Simulation summary

magnesium oxide (Fm-3m), lattice Mg atom given an initial recoil energy, [-0.1 0.11 -1] recoil in a 184-atom cell at 0 K, 6-fold O coordination, launched 8° from the vector to a bonded neighbour, initial line of flight passing 0.3 Å from the O atom 2.1 Å ahead
functional: r2SCAN molecular dynamics
remark: not checked against measurements
stored energy E_stored of the relaxed displacement damage from a primary knock-on atom of 97.2 eV: 10.05 eV
stored energy E_stored of the relaxed displacement damage from a primary knock-on atom of 106 eV: 10.05 eV

silicon carbide (P6_3mc), lattice Si atom given an initial recoil energy, 4H stacking, struck atom on one of the non-equivalent sites with 4 C first neighbours, 0 K cell of 192 atoms, knock-on direction [0.71 0.07 -0.78 1], tilted 22° from the vector to a bonded neighbour, C atom 1.8 Å ahead along the recoil line and 0.7 Å off it, individual trajectory with 67.5 eV initial kinetic energy
functional: RPBE on r2SCAN geometries
remark: not checked against measurements; run without spin, though a magnetic state lies lower
stored defect energy after relaxation: 23.68 eV